Calculated properties

At the rev-vdW-DF2//r²SCAN+rVV10 level, the reaction MoF6 → MoF5* + F* on amine-functionalized monoclinic HfO2(001) bearing 3.8 bridging NH2 and 3.8 bridging OH groups per square nanometer (lateral cell area: 1.06 nm²) (remark: r2SCAN+rVV10 missed its lab check on barriers; other bonds change too; the slab has a lower form) shows a transition-state energy referenced to the reactants at infinite separation of -0.67 eV.